DFT results

DFT (PBEsol) run on delafossite copper indium oxide (11-20), 5.0 Å thick film finished: surface energy σ = 1.01 J/m²
DFT (r2SCAN) run on Al2PSb (11-20) (space group R3m, rhombohedral), 16.6 Å thick film finished: surface energy σ = 0.62 J/m²
EAM (force field) run on TiZr (space group Pmmn), (100) surface, 10.7 Å film finished: surface energy σ = 1.56 J/m²
DFT (PBEsol) run on Sc2O3 (space group P-3m1), (0001) surface, 11.1 Å film finished: surface energy σ = 0.61 J/m²
DFT (PBEsol) run on Cd3SeTe2 (010) (space group Imm2, orthorhombic), 6.7 Å thick film finished: surface energy σ = 0.30 J/m²
PET-OMat-S (machine-learned potential) run on D019 MgCd3 (0001) (space group P63/mmc, hexagonal), 7.5 Å thick film finished: surface energy σ = 0.36 J/m²
DFT (r2SCAN) run on YScInN3 (space group P3m1), (11-20) surface, 10.0 Å film (remark: doubtful: it includes the strain energy of another functional's geometry) finished: surface energy σ = 2.17 J/m²
DFT (LDA) run on karelianite (vanadium sesquioxide), (0001) surface, 4.7 Å thick film (remark: doubtful: it includes the strain energy of another functional's geometry) finished: surface energy σ = 2.18 J/m²
WC run on zinc blende boron phosphide (110), 8.0 Å thick film (remark: doubtful: it includes the strain energy of another functional's geometry) finished: surface energy σ = 2.16 J/m²
PET-MAD-S 1.6 (machine-learned potential) run on hexagonal tungsten disilicide (11-20), 5.3 Å thick film finished: surface energy σ = 2.28 J/m²
DFT (PBEsol) run on InGaSb2 (100) (space group Pmn21, orthorhombic), 8.8 Å thick film (remark: doubtful: it includes the strain energy of another functional's geometry) finished: surface energy σ = 0.41 J/m²
DFT (PBE) run on L12 MnZn3 (111) (space group Pm-3m, cubic), 4.4 Å thick film (remark: not the ground state) finished: surface energy σ = 0.94 J/m²
DFT (PBEsol) run on LaRhSi3 (100) (space group I4mm, tetragonal), 8.6 Å thick film (remark: doubtful: it includes the strain energy of another functional's geometry) finished: surface energy σ = 1.38 J/m²
DFT (PBEsol) run on Fe3Si (space group Fm-3m), (110) surface, 5.9 Å film finished: surface energy σ = 2.59 J/m²
DFT (LDA) run on TiGeSi (space group Fdd2), (010) surface, 10.7 Å film finished: surface energy σ = 2.05 J/m²
SevenNet-l3i5 (machine-learned potential) run on InGaN2 (010) (space group Cm, monoclinic), 8.5 Å thick film finished: surface energy σ = 1.24 J/m²
DFT (PBE) run on PbI2 (lead iodide) (space group P42/mnm, tetragonal), (001) surface, 4.7 Å thick film (remark: doubtful: it includes the strain energy of another functional's geometry) finished: surface energy σ = 0.07 J/m²
DFT (PBEsol) run on TiO2 (titanium dioxide) (space group Pnma, orthorhombic), (010) surface, 7.5 Å thick film finished: surface energy σ = 0.43 J/m²; vs experiment: TiO2 (rutile, P42/mnm): mean surface energy = 2.2 J/m² (anhydrous surface)
optB86b-vdW run on CoCu (space group P-6m2), (11-20) surface, 3.7 Å film (remark: doubtful: it includes the strain energy of another functional's geometry) finished: surface energy σ = 2.28 J/m²
DFT (PBE) run on HfC (hafnium carbide) (space group P63mc, hexagonal), (10-10) surface, 9.8 Å thick film (remark: doubtful: it includes the strain energy of another functional's geometry) finished: surface energy σ = 1.99 J/m²; vs experiment: HfC (phase not stated): mean surface energy = 1.825 J/m² (1773 K, multiphase equilibrium)
DFT (PBE) run on NaTl-type LiZn (111) (space group Fd-3m, cubic), 3.5 Å thick film finished: surface energy σ = 1.14 J/m²
DFT (r2SCAN) run on AuIn2 (110) (space group Fm-3m, cubic), 6.9 Å thick film finished: surface energy σ = 0.65 J/m²
AM05 run on MnFeTe2 (space group P-3m1), (10-10) surface, 10.6 Å film (remark: doubtful: it includes the strain energy of another functional's geometry) finished: surface energy σ = 0.72 J/m²
DFT (LDA) run on hieratite (potassium hexafluorosilicate), (110) surface, 11.4 Å thick film (remark: doubtful: it includes the strain energy of another functional's geometry) finished: surface energy σ = 0.44 J/m²